Computed values

formula  symmetry  case  experimental value  functional  remark  result
Si  #12  (1 1 0) slab, 13.9 Å layer with hydrogen surface passivation  -  PBEsol  -  electron affinity χ 3.68 eV
Zn3CdTe4  P-43m  -  -  LDA  doubtful  mean clamped-ion dielectric constant 9.305; mean long-wavelength refractive index 3.050
SnSi₂Ge₃  #3  -  -  PBEsol  -  calculated widest DOS gap near the Fermi level EF 0.237 eV; calculated gap between the highest occupied and lowest unoccupied levels 0.237 eV
NiFe intermetallic  #12  (0 0 1) slab, 12.8 Å thick film  -  vdW-DF-C09  -  net magnetic moment μ 1.67 μ_B/atom
SnGe3  P-3m1  (10-10) surface, 10.8 Å film, hydrogen-capped  -  PET-OMat-S (machine-learned potential)  -  surface energy referenced to the bulk and molecular H₂ 0.231 J/m²
Hf₃ZrCN  #38  -  -  PBEsol  -  frequency of the lowest Γ-point optical mode (negative values denote imaginary frequencies) 49.80 1/cm
HfNbO4  I41/a  (001) surface, 10.4 Å film  -  r²SCAN  -  γ_surf 1.27 J/m²
In4Se3S  Pmn21  -  -  PBE+D3(BJ)  -  volume per atom 28.8 Å3/atom
chalcopyrite CdSnP₂  #122  -  formation enthalpy = -89.8 kJ/mol  LDA  -  enthalpy of formation -0.06 eV atom⁻¹
hcp Co  -  (101̄0) slab, 8.6 Å thick film  Co (β (HCP), P63/mmc): mean surface energy = 2.1 J/m²  SevenNet-l3i5 (machine-learned potential)  -  γ_surf 2.05 J/m²
magnesium lutetium sulfide MgLu₂S₄  #141  substitutional Ag on the Mg site (Ag_Mg), 1 out of 4  -  PBEsol  doubtful  net spin magnetization integrated over the cell 0.163 μB; largest local magnetic moment (spin contribution) 0.027 μB
SnGeSi₂O₈  #5  -  -  PBEsol  -  crystallographic density Dx 3.385 g cm⁻³; average nearest-neighbor distance 1.668 angstrom; unit-cell edge length a 7.137 angstrom; lattice constant b 7.121 angstrom; unit-cell parameter c 7.249 angstrom; interaxial angle β in the conventional cell 90.00 degrees
MoGeSi  #107  (1 1 0) slab, 4.6 Å thick film  -  revPBE  -  density of states within about 0.2 eV of the Fermi energy 0.665 states/eV per atom
SnHfGeSiO8  Pmmm  -  -  SevenNet-l3i5 (machine-learned potential)  -  K0 213 GPa
hafnium zirconium nitride Hf₅ZrN₆  #12  (1 0 0) slab, 20.3 Å thick film  -  PBEsol  -  calculated VBM–CBM gap 0.00 eV
scandium indium gallium nitride Sc₂InGaN₄  #11  substitutional Cd on the Ga site (Cd_Ga), 1 out of 4  -  SevenNet-0+D3(BJ) (machine-learned potential)  -  substitutional energy 1.56 eV